Calculated properties

Compound	Space group	Case	Method	Remark	Result
monoclinic ZrO2	-	nearest-neighbor Ti_Zr–F_O pair, in its lowest form at each charge	r²SCAN	the supercell may bias an open shell's anisotropy; not checked against measurements	slope of the defect formation energy versus biaxial strain in the (001) plane (tensile positive) for charge state 0 43 meV/%; strain coefficient of the formation energy for uniaxial stress along [100], tension positive, charge state q = 0 8 meV/%
Cl on O's site in amorphous Ga-Zn oxide (Ga:Zn = 5:1)	-	at an O site originally bonded to Ga at 1.90 Å, Ga at 1.92 Å, Zn at 2.01 Å, Zn at 2.12 Å	HSE06	a learned potential made the glass; not checked against measurements; one site in one model	Fermi level, counted upwards from the conduction band minimum, at which the ion takes two electrons and parts into a neutral O vacancy and a distant ion (charge +1) -0.25 eV
amorphous In-Zn mixed oxide with a molar In-to-Zn ratio of 2:1	-	In atom (bonded to 5 O; 2.57 Å from the defect) at interstitial H (charge +1; as a hydroxyl; nearest metals Zn at 2.4 Å, In at 2.6 Å, In at 2.8 Å, In at 2.9 Å and In at 3.0 Å)	r²SCAN	not checked against measurements; a learned potential made the glass; the structure isn't a minimum in HSE06; without the cell's charged background, about 0.2 eV higher per unit of positive charge; with the core hole its sign may differ	In 1s BE shift (initial state only) vs. mean In BE of the defect-free film 0.22 eV; defect-induced initial-state shift in the In 1s binding energy of the same atom 0.30 eV
SiF3–NHBH2 + H2O (aqueous Si–N cleavage, SiBN cluster model)	-	3 further explicit waters, in pure water, associative path	ωB97M-V/C-PCM//B3LYP-D4	this method missed its lab check; ωB97M-V's Si-N barriers are far below those from measured etch rates	ΔG‡ at 25 °C (maximum rise in G from the reactants or any prior minimum) 60.4 kJ mol⁻¹; base-10 logarithm of the per-bond Eyring rate (s⁻¹) in neat water at 25 °C 2.2
a bilayer of WSSe (S-W-Se from the bottom) on WSSe (Se-W-S from the bottom) in AbA BcB stacking	-	at -4% biaxial strain, sites lettered from the bottom, anions in capitals	rev-vdW-DF2 with spin-orbit coupling	not checked against measurements	VB edge position at K relative to E_vac on the upper side -4.940 eV; layer 1 contribution to the VBM (layers counted from the bottom) 0.00 %; layer 2 contribution to the VBM (layers counted from the bottom) 100 %; energy of the conduction band bottom at 0.53 of the Γ-to-K line with the top-side vacuum level set to zero -3.869 eV; fraction of the CBM probability density in layer 1 from the bottom 60 %; fraction of the CBM probability density in layer 2 from the bottom 40 %
rock-salt MgO	-	nearest-neighbor F_O–B_Mg pair, charge +1, spin 1/2, about Cs symmetry, nucleus: O with 1 B at 1.53 Å and 5 Mg at 2.09 to 2.40 Å, 1.53 Å from the atom with the most spin, mean of 2 alike	HSE06	-	local p-channel spin population (PAW-sphere projection) 0.026 electrons
surface decomposition of Al(CH2CHCH2)Cl2* to Al(CH2CHCH2)Cl* + Cl* on the Al termination of Ni2Al3(10-11)	-	-	rev-vdW-DF2	this method missed its lab check	activation energy from the adsorbed reactant 0.07 eV; E_TS relative to the gas-phase reactant -2.73 eV
antipolar orthorhombic (Pbca) Hf0.25Zr0.75O2 with Mg on 6.25% of the cation sites and compensating vacancies on 3.12% of the O sites	-	stress-free, one quasi-random Zr23Hf7Mg2O62 cell	HSE06 on r2SCAN+rVV10 geometries	not checked against measurements	HOMO offset relative to the polar orthorhombic Pca2_1 phase, with levels aligned at the anions -0.09 eV; ΔE_C relative to the polar Pca21 phase (aligned at the anions) -0.03 eV
amorphous Ga-Zn mixed oxide with a molar Ga-to-Zn ratio of 1:1	-	Zn atom (bonded to 6 O; to 5 O without the defect; 2.80 Å from the defect) at interstitial H (charge -1; as a hydroxyl; nearest metals Zn at 2.4 Å, Zn at 2.5 Å, Ga at 2.6 Å, Ga at 2.7 Å and Zn at 2.7 Å)	r²SCAN	such values missed their lab check; a learned potential made the glass; metals trap two of the electrons; includes a lasting rearrangement of the glass	⁶⁷Zn NQCC (C_Q) -26.6 MHz; EFG tensor asymmetry 0.64
monoclinic (P21/c) ZrO2 with Sr on 6.25% of the cation sites and W on 6.25% of the cation sites	-	stress-free, one quasi-random Zr28Sr2W2O64 cell	r2SCAN+rVV10	-	mean Bader charge on Sr atoms 1.58 e; mean Bader charge on Zr atoms 2.68 e; mean Bader charge on W atoms 3.13 e; mean Bader charge on O atoms -1.32 e
homogeneous gas-phase protolytic reaction between SiHCl2CH3 and HCl producing SiHCl3 and CH4	-	-	PW6B95-D3(BJ)//ωB97X-D3(BJ)	the same calculation in ωB97M-V missed its lab check on activation energies	Δ‡H at 298 K (singlet PES, referenced to separated reactants) 175.2 kJ mol⁻¹
gaseous AsS	-	name: arsenic monosulfide	binary-encounter-Bethe (BEB) theory on G0W0 levels//ωB97X-D3(BJ)	this method missed its lab check	maximum total ionisation cross section by electron impact 8.28 Å²
β-Ga2O3	#12	As_Ga, on the Ga site with 4 O neighbours at a mean 1.84 Å, net spin 0 μB at charge +2 and 1 μB at charge +1	r²SCAN	one charge is never the lowest (negative U); such energies were too low in their lab check	vertical photoionization energy for electron emission from charge state +1 2.38 eV
monoclinic HfO2	-	nearest-neighbor F_i–Ca_Hf pair, net spin 1 μB at charge -2 and 0 μB at charge -3, in a metastable form at charge -2	HISS	one charge is never the lowest (negative U); this method missed its lab check	(2-/3-) CTL above the VBM 2.37 eV; (2-/3-) CTL below the CBM 4.20 eV
hydroxylated α-Al2O3(0001), with 15.3 bridging OH per nm²	-	band of the rock of CH3 bonded to C (mixed with the twist of CH2 bonded to C and Zn; wag of CH2 bonded to C and Zn; the lower in wavenumber of 2 such; 2 modes per cell) at the reacting site after the step O-SiMe3* + ZnEt2 → O-ZnEt* + SiMe3Et (earlier: SiMe3(NMe2) binds at O-H and loses NMe2 as HNMe2), 1.4 nm² cell	r2SCAN+rVV10	the product may have lower forms	band composition (share of the assigned motion) 48 %
amorphous Ga-Zn mixed oxide with a molar Ga-to-Zn ratio of 2:1	-	Ga atom (bonded to 4 O at 1.83 to 1.92 Å), defect-free, quenched sample 5	HSE06 on r2SCAN geometries	such values missed their lab check; a learned potential made the glass	gallium-71 quadrupolar coupling C_Q -25.0 MHz